r²SCAN+rVV10 predicts that one Ne atom in a-SiO2 (normal density, bond-switching model) (at one cell's bottleneck, in a ring of 7 Si and 7 O atoms, centred 2.41 Å from the nearest atom of the undisturbed glass, closest contact Ne to O 2.49 Å) (remark: the glass is a bond-switching model) has a length of the jump through the saddle point of 3.9 angstrom, a max. net displacement of a matrix atom in the diffusion jump of 0.0 angstrom, an ETS − E(shallower site) for that single hop at coarser settings of 0.21 eV and a migration energy Em for that individual jump from its deeper side, computed with coarser settings of 0.22 eV. r²SCAN+rVV10 gives one He atom in amorphous SiN:H network in which H makes up 20% of the atoms (Si44N62H26 cell) (at one cell's bottleneck, in a ring of 10 Si and 10 N atoms, centred 1.69 Å from the nearest atom of the undisturbed glass, closest contact He to H 1.94 Å) (remark: the glass is a bond-switching model) a length of the jump through the saddle point of 5.2 angstrom, a max. net displacement of a matrix atom in the diffusion jump of 0.0 angstrom, an ETS − E(shallower site) for that single hop at coarser settings of 0.23 eV and a migration energy Em for that individual jump from its deeper side, computed with coarser settings of 0.38 eV. r²SCAN+rVV10 predicts that one HF molecule in a-SiCN:H (21 at.% H, Si46N32C26H28) (at one cell's bottleneck, in a ring of 10 Si, 4 C and 6 N atoms, centred 2.23 Å from the nearest atom of the undisturbed glass, closest contact H to H 2.03 Å) (remark: the glass is a bond-switching model; for the intact gas, which may also react with the glass) has a length of the jump through the saddle point of 1.4 angstrom, a max. net displacement of a matrix atom in the diffusion jump of 0.3 angstrom, an ETS − E(shallower site) for that single hop at coarser settings of 0.01 eV and a migration energy Em for that individual jump from its deeper side, computed with coarser settings of 0.20 eV. r²SCAN+rVV10 predicts that one H2 molecule in Si32P4O74 supercell representing PSG with Si/P = 8 (at one cell's bottleneck, in a ring of 9 Si, 1 P and 10 O atoms, centred 2.29 Å from the nearest atom of the undisturbed glass, closest contact H to O 2.24 Å) (remark: the glass is a bond-switching model) has a length of the jump through the saddle point of 5.3 angstrom, a max. net displacement of a matrix atom in the diffusion jump of 0.4 angstrom, an ETS − E(shallower site) for that single hop at coarser settings of 0.37 eV and a migration energy Em for that individual jump from its deeper side, computed with coarser settings of 0.39 eV. r²SCAN+rVV10 predicts that one CO2 molecule in porous OSG (SiCOH) network of composition Si27C18O45H54 with three Si atoms for every two methyl groups (at one cell's bottleneck, centred 2.25 Å from the nearest atom of the undisturbed glass, closest contact O to H 2.63 Å) (remark: the glass is a bond-switching model; the gas only turns or shifts at the saddle; the top is approximate, as no saddle converged) has a length of the jump through the saddle point of 0.2 angstrom, a max. net displacement of a matrix atom in the diffusion jump of 0.3 angstrom, an ETS − E(shallower site) for that single hop at coarser settings of 0.01 eV and a migration energy Em for that individual jump from its deeper side, computed with coarser settings of 0.02 eV. r²SCAN+rVV10 gives one H2O molecule in amorphous SiOCN containing 11 atomic percent hydrogen (modeled as Si40O40N18C10H14) (at one cell's bottleneck, in a ring of 8 Si, 1 C, 2 N and 5 O atoms, centred 2.09 Å from the nearest atom of the undisturbed glass, closest contact H to O 1.72 Å) (remark: the glass is a bond-switching model; for the intact gas, which may also react with the glass) a length of the jump through the saddle point of 4.0 angstrom, a max. net displacement of a matrix atom in the diffusion jump of 0.1 angstrom, an ETS − E(shallower site) for that single hop at coarser settings of 0.27 eV and a migration energy Em for that individual jump from its deeper side, computed with coarser settings of 0.51 eV.